Calculated properties

N on O's site near the interface of amorphous SiO2 on amorphous InGaZnO4, 6.5 Å into the amorphous InGaZnO4 from interface 1, at a site bonded to 1 Ga + 1 In + 1 Zn
functional: HISS
remark: one site in one model; the glass itself may hold the carrier; includes a wider rearrangement of the stack; not converged with the cell's size; an unsure charge correction; the same calculation in HSE06 missed its lab check
Fermi level above the amorphous InGaZnO4 VBM at which charge states +4 and -1 have equal formation energy: 2.85 eV

interstitial O near the interface of amorphous Al2O3 on amorphous InGaZnO4, 2.3 Å into the amorphous Al2O3 from interface 1, bonded to 1 Al + 1 In + 1 O at charge +1, bonded to 2 Al + 1 In at charge -2
functional: HSE06
remark: one site in one model; includes a wider rearrangement of the stack; the defect moves or rebonds away from this site; not converged with the cell's size; its depth differs with its charge; this method missed its lab check
Fermi level above the amorphous InGaZnO4 VBM at which charge states 0 and -2 have equal formation energy: 1.58 eV
thermodynamic transition level (0/-2), energy below the conduction band minimum of amorphous InGaZnO4: 1.04 eV